{"formula": "RhPd2Be3", "sg": "P4/mmm", "xc": "DFT-r2SCAN", "zz component of the Rh electric-field-gradient tensor in its principal axis system [×10²¹ V/m²]": 3.94, "asymmetry parameter η of the Rh EFG tensor": 0.00, "zz component of the Pd electric-field-gradient tensor in its principal axis system [×10²¹ V/m²]": -2.41, "asymmetry parameter η of the Pd EFG tensor": 0.00, "magnitude of e²qQ/h at the Pd site [MHz]": 38.4, "frequency of the uppermost Pd NQR line [MHz]": 11.5}
{"formula": "BaHf₂O₅", "sg": "#12", "xc": "DFT-r2SCAN", "inverse volume compressibility [GPa]": 126}
{"formula": "MgMnP2O7", "sg": "P21/c", "xc": "r2SCAN+U", "computed band gap [eV]": 4.51}
{"formula": "Fr₄PoS", "sg": "#123", "xc": "r2SCAN shifted to the HSE06 gap with spin–orbit coupling", "static refractive index n(0)": 2.06, "high-frequency dielectric constant ε∞": 4.25, "n(589 nm)": 2.31, "birefringence Δn at long wavelengths": 0.031, "birefringence at 589 nm": 0.114, "photon energy hν at the 1 per micron onset of direct absorption [eV]": 1.80}
{"formula": "Ba₅Pt₂O₉(O₂)", "sg": "#15", "xc": "DFT-r2SCAN", "mean atoms-in-molecules (AIM) basin volume for Ba [Å³]": 22.5, "mean atoms-in-molecules (AIM) basin volume for Pt [Å³]": 11.7, "mean atoms-in-molecules (AIM) basin volume for O [Å³]": 13.2}
{"formula": "Mg3AuZn2", "sg": "Cmmm", "xc": "DFT-r2SCAN", "real permittivity ε′ at 633 nm": -33, "absorptive part ε2 of the complex permittivity for 633 nm light": 12}
{"formula": "Li₃NiFe₃O₈", "sg": "#166", "xc": "DFT-HSE06", "computed band gap [eV]": 2.19}
{"formula": "LiCaUF₈", "sg": "#82", "xc": "r2SCAN+U", "mean atoms-in-molecules (AIM) basin volume for Li [Å³]": 3.2, "mean atoms-in-molecules (AIM) basin volume for Ca [Å³]": 11.4, "mean atoms-in-molecules (AIM) basin volume for U [Å³]": 13.9, "mean atoms-in-molecules (AIM) basin volume for F [Å³]": 15.0}
{"formula": "CrMn₂Ni₉", "sg": "#123", "xc": "DFT-r2SCAN", "saturation magnetization [T]": 1.27, "spin polarization at EF [%]": -5}
{"formula": "La₄Ir₃Ge", "sg": "#25", "xc": "DFT-r2SCAN", "D(EF) with spin-orbit interaction [per eV per atom]": 0.52}
{"formula": "Hf₂V₄Cu₃C₃", "sg": "#15", "xc": "DFT-r2SCAN", "Hf 5d PDOS at EF (states/eV/Hf atom)": 0.68, "V 3d PDOS at EF (states/eV/V atom)": 1.18, "Cu 3d PDOS at EF (states/eV/Cu atom)": 0.21, "C 2p PDOS at EF (states/eV/C atom)": 0.090}
{"formula": "Y₅RuAg₄", "sg": "#123", "xc": "DFT-r2SCAN", "dNN(Y–Ru) [angstrom]": 2.99, "dNN(Y–Ag) [angstrom]": 3.11}
{"formula": "Ba3PrRhO6", "sg": "R-3c", "xc": "r2SCAN shifted to the HSE06 gap", "static refractive index n(0)": 2.12, "high-frequency dielectric constant ε∞": 4.48, "n(589 nm)": 2.18, "birefringence Δn at long wavelengths": 0.113, "birefringence at 589 nm": 0.130, "Abbe coefficient": 24}
{"formula": "SrHf4(PO4)6", "sg": "R-3", "xc": "DFT-r2SCAN", "mean atomic volume [A^3/atom]": 14.5}
{"formula": "Nb₃B₃C", "sg": "#63", "xc": "DFT-r2SCAN", "abs. cross section per particle volume (small sphere in water, 400–700 nm) [μm²/μm³]": 12, "abs. cross section per particle volume (small sphere in water, 700–1350 nm) [μm²/μm³]": 4.1}
{"formula": "Cs₃KPo₂", "sg": "#115", "xc": "DFT-HSE06", "computed band gap [eV]": 2.06}